## Cl$_6$MoV [P$\bar{6}$2m, No. 189]
r²SCAN+U+rVV10 results
formation energy: -1.4 eV/atom